First-principles data

DFT (r2SCAN) gives an O atom (bonded to 2 In and 2 Zn; 2.68 Å from the defect) at interstitial H (charge -1; as H on metal; nearest metals Zn at 1.7 Å, In at 1.8 Å, Zn at 2.8 Å, In at 2.8 Å and Ga at 2.9 Å) in amorphous InGaZnO4 (remark: not checked against measurements; a learned potential made the glass; usually not the lowest form at this charge; without the cell's charged background, about 0.2 eV higher per unit of positive charge; with the core hole its sign may differ) an initial-state oxygen 1s core-electron binding energy minus its mean value in the film without defects of -0.38 eV and an initial-state O 1s core-level binding energy shift relative to the same atom in the defect-free structure of -0.09 eV.

ωB97M-V//ωB97X-D3(BJ) gives gaseous YFCl2 (name: dichlorofluoroyttrium) an Y 5s contribution to the orbital occupied by the extra electron at the optimized anion geometry of 47 %, an Y 4d contribution to the orbital occupied by the extra electron at the optimized anion geometry of 28 %, a proportion of the additional electron's orbital in the relaxed negative ion not described by the free atoms' occupied shells of 23 % and a root-mean-square (RMS) radius of the orbital occupied by the extra electron in the geometry-optimized anion of 2.2 Å.